the transfer of one fluorine atom from adsorbed MoNF3 to the Mo/N-terminated β-Mo2N(001) surface to leave adsorbed MoNF2 was studied in r2SCAN+rVV10//rev-vdW-DF2 (remark: this method puts whole depositions too far uphill), where its reaction energy (each species adsorbed separately) equals 0.60 eV.